Computed values

KTlCl2 [Fm-3m] was studied in GGA-PBEsol, where its static k value equals 22.1. Within HSE, neutral oxygen in an interstitial position (O_i) in Sr2AgGeSi2 [Fmmm] (24-atom supercell, referenced to the pure elements) (remark: doubtful: it includes the strain energy of another functional's geometry) is found to have an E_form of -3.20 eV. A neutral Sc-on-Pd antisite (next to 3 In and 6 Sc) in Sc3Pd2In4 [P-6] (27-atom cell) was studied in r²SCAN, where its average outward breathing displacement of the defect's nearest neighbours equals 0.121 Å and its largest displacement magnitude among host-lattice atoms equals 0.315 Å. BaAg2Ge2 [I4/mmm] was studied in optPBE-vdW, where its density of states within about 0.2 eV of the Fermi energy equals 0.369 states/eV per atom. A 2D sheet of PbAt2 [P6_3mc] (1-layer) was studied in HISS+SOC, where its theoretical minimum direct energy gap equals 1.627 eV. A selenium-on-bromine substitution (Se_Br) in a sheet of scandium(III) bromide (ScBr3) (16.7% Se doping) was studied in sX-LDA, where its valence band maximum below the vacuum level equals 7.42 eV. Within AM05, CaTaGe [P4/nmm] is found to have a density of states within about 0.2 eV of the Fermi energy of 0.495 states/eV per atom. Within SOGGA, a (10-10) slab of YPt2Sn [P6_3/mmc] (11.7 Å thick) is found to have an electron work function of 3.82 eV. An indium-on-zinc substitution (In_Zn) in zinc metagermanate (ZnGeO3) [Pnma] (1 in every 8 substituted) was studied in r²SCAN (remark: doubtful), where its energy of substitution equals 1.46 eV. Within HISS, a (110) slab of Co3Al [Fm-3m] (7.9 Å thick) is found to have an electron work function of 4.39 eV. The (11-20) surface of Sr2CuSi [R3m] (10.4 Å film) was studied in r²SCAN+SOC, where its density of states within about 0.2 eV of the Fermi energy equals 0.629 states/eV per atom. HfPt5Pb2 [I4/mmm] was studied in r²SCAN (remark: doubtful: the cell and its end members may not have kept one structure), where its enthalpy of mixing ΔH_mix from the Pm-3m end members Hf3Pb and Pt3Pb equals -191.1 meV per atom. A neutral Pd-on-Rh antisite in RhPd2In4 [I4/mmm] (28-atom cell, from the pure elements) was studied in r²SCAN, where its E_form equals -0.10 eV. Within HSE, a neutral Mg-on-Zr antisite in Mg3Zr [P4/mmm] (32-atom cell) is found to have a density of states within about 0.4 eV of the Fermi energy of 0.490 states/eV per atom. Neutral antisite platinum on the magnesium sublattice (Pt_Mg) in Mg3Y3PtSi2 [P-62m] (simulation box of 27 atoms) was studied in rev-vdW-DF2, where its density of states within about 0.4 eV of the Fermi energy equals 0.438 states/eV per atom. L10 NiFe [P4/mmm] was studied in vdW-DF-C09, where its density of states within about 0.4 eV of the Fermi energy equals 0.817 states/eV per atom, its near-EF spin polarization equals -23.81 % and its largest single-site spin moment (m_max) equals 2.581 μB. When Fe0.5Ni0.5 (alloy, Fm-3m) is measured, the ordered moment is 2.6 μB (for Fe, neutron diffraction and magnetometry).